First-principles data

HSE06 run on fluorine incorporated in place of oxygen in the amorphous InGaZnO4 network, mean over 3 sites with 3 In + 1 Zn around the defect's anion, Fermi level at the conduction band minimum, against ½F2 and ½O2 (remark: a learned potential made the glass; not checked against measurements; some sites trap no further electrons) finished: E_f (q = +1) = -0.51 eV
rev-vdW-DF2 run on loss of one H atom from adsorbed HCHO to the Pt(111) surface, leaving HCO* and H* (remark: not checked against measurements) finished: reaction energy at infinite separation of the adsorbed species = -0.70 eV
LAK on r2SCAN geometries run on amorphous In-Ga-Zn-O (In:Ga:Zn = 5:1:6), O atom (bonded to 2 In and 1 Zn; 2.61 Å from the defect) at interstitial H (charge +1; as a hydroxyl; nearest metals In at 2.5 Å, In at 2.7 Å, In at 2.7 Å, Zn at 2.8 Å and Zn at 3.0 Å) (remark: such values missed their lab check; a learned potential made the glass) finished: nuclear quadrupole coupling constant C_Q of ¹⁷O = 3.99 MHz
RPBE run on tin at the coincidence-lattice interface of copper (111) with the titanium-terminated (111) face of TiN, one solute atom per 0.66 nm², matched at 4:3 surface cells, rotated by 30°, TiN strained by -2.4% and -2.4% (remark: not checked against measurements; an idealized interface, with no sites tried inside the TiN) finished: energy change on moving the solute from a substitutional site in bulk Cu to the most stable segregation site = -0.41 eV
HSE06 ΔSCF on r2SCAN geometries run on amorphous In-Ga-Zn oxide (In:Ga:Zn = 4:2:3), O atom (neighbours Ga at 1.81 Å (which has 4 O), Zn at 2.05 Å (4 O), In at 2.14 Å (6 O)), defect-free, quenched sample 4 (remark: not checked against measurements; a learned potential made the glass) finished: O 1s core-level shift (CLS) from the mean O binding energy in the pristine film = -0.24 eV
HSE06 run on V_O + 2 H near the a-SiO2/a-InGaZnO4 interface, 0.7 Å into the amorphous InGaZnO4 from interface 2 (remark: one site in one model; not checked against measurements) finished: total detachment energy of 2 H to free atoms at unchanged charge state 0 = 5.36 eV
RPBE + defect scattering theory run on Ti5Si3 (P6_3/mcm), silicon on the titanium site (Si_Ti), the 4d Ti site (remark: not checked against measurements; only the initial slope, as a whole at.% may add far less) finished: direction-averaged residual resistivity per atomic percent in the dilute limit = 81.1 μΩ cm per at.%
r2SCAN-D4//rev-vdW-DF2 run on solid phase of Ru(C5H5)2, molecular crystal, space group Pnma, 4 formula units per primitive cell (remark: the same calculation in rev-vdW-DF2 missed its lab check on differences between like compounds) finished: E_sub (no ZPE or thermal corrections) = 84.0 kJ mol⁻¹, latent heat of sublimation at 298 K = 77.8 kJ mol⁻¹, D4 London dispersion contribution to the sublimation energy (no vibrations) = 48.9 kJ mol⁻¹